First-principles data

Mo₂C (space group Pbcn), S hopping between interstitial positions, at the rate-limiting saddle point for three-dimensional migration, S adjacent to 6 Mo and 1 C, host C shifted off the lattice sites, while at equilibrium S replaces one C and pushes it out
functional: r2SCAN
ħω_min of the three S normal modes (frozen host): 41 meV
intermediate ħω of the three localized S modes in a rigid host lattice: 52 meV
highest of the three localised-mode energies of sulfur (frozen host): 58 meV

Co (space group P6₃/mmc), S–vacancy complex, FM, S coordinated by 12 Co
functional: RPBE
ħω_min of the three S normal modes (frozen host): 8 meV
intermediate ħω of the three localized S modes in a rigid host lattice: 8 meV
highest of the three localised-mode energies of sulfur (frozen host): 12 meV

Ta (space group Im3̄m), S interstitial, ground-state configuration, S adjacent to 6 Ta
functional: r2SCAN
ħω_min of the three S normal modes (frozen host): 46 meV
intermediate ħω of the three localized S modes in a rigid host lattice: 46 meV
highest of the three localised-mode energies of sulfur (frozen host): 69 meV